DFT results

According to LAK on r2SCAN geometries, an In atom (bonded to 5 O; 3.10 Å from the defect) at interstitial H (charge -1; as a hydroxyl; nearest metals Ga at 2.5 Å, In at 2.7 Å, In at 2.8 Å, In at 3.0 Å and In at 3.1 Å) in amorphous In-Ga-O with In:Ga = 2:1 (remark: such values missed their lab check, which had only other elements; a learned potential made the glass; it may ionize in a larger cell; metals trap two of the electrons, and in HSE06 such forms are almost never as stable as charge +1; includes a lasting rearrangement of the glass) has a quadrupole coupling constant C_Q of ¹¹⁵In of -162 MHz.

According to HSE06 on r2SCAN geometries, an In atom (neighbours O at 2.08, 2.13, 2.17 and 2.20 Å; H at 1.86 Å; nearest metal In at 3.15 Å; 1.86 Å from the defect) at an O vacancy holding one H (charge +1; as H on metal; the missing O was bonded to 3 In; nearest metals In at 2.0 Å, In at 2.0 Å, In at 2.2 Å, Zn at 3.3 Å and In at 3.6 Å) in amorphous In-Zn oxide (In:Zn = 5:1) (remark: such values missed their lab check, which had only other elements; a learned potential made the glass) has a quadrupole coupling constant C_Q of ¹¹⁵In of 160 MHz and a quadrupolar asymmetry parameter ηQ of 0.60.

According to HSE06 on r2SCAN geometries, an In atom (bonded to 5 O; 3.75 Å from the defect) at an O vacancy holding one H (charge +1; as H on metal; the missing O was bonded to 4 In and 1 Zn; nearest metals Zn at 2.1 Å, In at 2.3 Å, In at 2.3 Å, In at 2.5 Å and In at 2.7 Å) in amorphous In-Zn oxide (In:Zn = 2:1) (remark: such values missed their lab check, which had only other elements; a learned potential made the glass) has a quadrupole coupling constant C_Q of ¹¹⁵In of -227 MHz.

At the LAK on r2SCAN geometries level, an In atom (bonded to 5 O; 3.95 Å from the defect) at an O vacancy holding one H (charge +1; as H on metal; the missing O was bonded to 3 In and 1 Ga; nearest metals In at 2.1 Å, In at 2.3 Å, In at 2.3 Å, Ga at 2.4 Å and Ga at 3.7 Å) in amorphous indium gallium zinc oxide with an atomic ratio of In:Ga:Zn = 3:2:1 (remark: such values missed their lab check, which had only other elements; a learned potential made the glass) shows a quadrupole coupling constant C_Q of ¹¹⁵In of 90 MHz.

According to r2SCAN meta-GGA, an In atom (with a share of the trapped electrons; neighbours O at 2.14, 2.15, 2.17 and 2.30 Å; nearest metal In at 3.00 Å; 1.72 Å from the defect) at an O vacancy (charge 0; the missing O was bonded to 4 In; nearest metals In at 1.7 Å, In at 2.0 Å, In at 2.5 Å, In at 2.9 Å and Zn at 3.7 Å) in amorphous indium gallium zinc oxide with an atomic ratio of In:Ga:Zn = 10:1:1 (remark: such values missed their lab check, which had only other elements; a learned potential made the glass) has a quadrupole coupling constant C_Q of ¹¹⁵In of 132 MHz and a quadrupolar asymmetry parameter ηQ of 0.68.